First-principles data

| Crystal | Space group | Case | Theory | Calculated smallest direct gap [eV] |
|---|---|---|---|---|
| LaO<sub>4</sub>Ta | Cmmm | - | DFT-LDA | 2.707 |
| nitratine (NNaO<sub>3</sub>) | R-3c | -0.75% biaxial strain in the (0001) plane | HSE06@PBE | 5.499 |